Calculated properties

Crystal; Symmetry; System; Theory; Isotropic ¹³C hyperfine coupling constant [MHz]; Dipolar ¹³C hyperfine coupling constant T (A∥ = a_iso + 2T) [MHz]; net spin within the atom's Voronoi cell [electrons]; PAW-sphere s spin population of the atom [electrons]; Integrated p spin density inside the atomic PAW sphere [electrons]
4H-SiC; P63mc; interstitial C, 4H polytype, charge -1, spin 1/2, about Cs symmetry, nucleus: C with 4 Si at 1.85 to 1.89 Å, 2.8 Å from the atom with the most spin, mean of 2 alike; HSE06; 15.2; 1.95; 0.018; 0.002; 0.009